First-principles data

* HgZnS2, (11-20) thin film, around 8 Å in thickness, indices relative to the ordered structure's axes: HSEsol calculated band gap Eg 2.34 eV